{"formula": "wurtzite ZnO", "sg": "No. 186", "case": "relaxation time approximation (RTA), T = 300 K", "xc": "PBEsol (partly with r2SCAN force constants) + Boltzmann transport (3- and 4-phonon and isotope scattering)", "phonon mean free path at 10% cumulative thermal conductivity [nm]": 16, "phonon mean free path at 50% cumulative thermal conductivity [nm]": 130, "phonon mean free path at 90% cumulative thermal conductivity [nm]": 2000}